formula  space group  functional  remark  result
AgLaRu<sub>2</sub>Ge<sub>2</sub>  P4mm  r2SCAN meta-GGA  -  ΔH<sub>f</sub> -0.5 eV atom⁻¹
GdGaO<sub>3</sub>  C2/m  HISS  doubtful: the cell and its end members may not have kept one structure  energy of mixing ΔE<sub>mix</sub> (reference states: Ga<sub>2</sub>O<sub>3</sub> and Gd<sub>2</sub>O<sub>3</sub>, both in space group C2/m) 157.7 meV per atom